We ran r2SCAN on MgNb₂S₆ (C2/m) (lattice parameters set to MgV₂S₆ values) and found that its calculated band gap is 1.39 eV.
When AgCuCl₆ (P312) is calculated with AM05+U, the calculated band gap is 0.00 eV.
We ran PBEsol on Cs₃K₂AuSb₂ (R3̄m) (-1.2% biaxial strain parallel to (0001)) and found that its calculated band gap is 1.18 eV.
We ran r2SCAN on NaRuO3 (R-3c) and found that its calculated band gap is 0.38 eV.